## HfZr2Se3S3 (Cm)
rev-vdW-DF2 results
direction-averaged hole mass mh (harmonic mean): 0.270 mₑ

## Ag2MgSiS4 (Fmm2, No. 42)
HLE17 results
remark: doubtful
direction-averaged hole mass mh (harmonic mean): 1.330 mₑ